MACE-MPA-0+D3(BJ) (machine-learned potential) gives ZrHfS3Se (P3m1) a formation enthalpy of -1.6 eV per atom.
DFT (LDA) predicts that VReS4 (P-3m1) (remark: doubtful: it includes the strain energy of another functional's geometry) has a formation enthalpy of -0.9 eV per atom.
DFT-PBE predicts that MoWCSi (Pmm2) has a formation enthalpy of 0.0 eV per atom.
DFT (LDA) gives Pb5S2SeTe2 (R3m) a formation enthalpy of -0.4 eV per atom.
DFT-PBE predicts that WHfCN (P4/mmm) has a formation enthalpy of -0.6 eV per atom.
DFT-PBEsol gives Ti3CoLa2O10 (I-4m2) a formation enthalpy of -3.0 eV per atom.
SevenNet-0+D3(BJ) (machine-learned potential) gives AlGaYN3 (I4mm) a formation enthalpy of -1.0 eV per atom.
DFT (LDA) gives Cu2Br3I (P-6m2) a formation enthalpy of -0.4 eV per atom.
rev-vdW-DF2 predicts that Hf2S2SeTe (Cm) has a formation enthalpy of -1.4 eV per atom.
DFT-r2SCAN predicts that SnCa4As (I4mm) has a formation enthalpy of -0.8 eV per atom.
SevenNet-0 (machine-learned potential) predicts that Mg2HfGeO6 (R3) has a formation enthalpy of -2.7 eV per atom.
DFT-PBEsol predicts that W3Hf3C5 (Cm) has a formation enthalpy of -0.5 eV per atom.
DFT-PBE gives NbMoS4 (P-6m2) (remark: doubtful: it includes the strain energy of another functional's geometry) a formation enthalpy of -0.9 eV per atom.
TPSS gives In3ScO6 (R3) (remark: doubtful: it includes the strain energy of another functional's geometry) a formation enthalpy of -2.1 eV per atom.
DFT-PBEsol predicts that SnInRh2La (I4mm) has a formation enthalpy of -0.6 eV per atom.
Experimentally, LaB6 (Pm-3m) has a formation enthalpy of -400 kJ/mol (cubic hexaboride). PET-OMat-S (machine-learned potential) predicts that LaB6 (Pm-3m) has a formation enthalpy of -0.6 eV per atom.